First-principles data

## Zn_Al defect near the interface between amorphous Al2O3 and the amorphous InGaZn4O7 beneath it, 4-coordinated site (all O) in amorphous Al2O3, 0.9 Å away from interface 1
TASK results
remark: one site in one model; one charge is only metastable; the glass itself may hold the carrier; the same calculation in HSE06 missed its lab check
transition level above valence band of amorphous InGaZn4O7 (0/-1): -0.26 eV

## near-interface oxygen vacancy in a-HfO2/a-InGaZn4O7, interface 2, depth 2.9 Å into a-InGaZn4O7, CN(Ga) = 1, CN(Zn) = 3
TASK results
remark: one site in one model; a metastable level in HSE06; the glass itself may hold the carrier; the same calculation in HSE06 missed its lab check
transition level above valence band of amorphous InGaZn4O7 (+1/0): 2.11 eV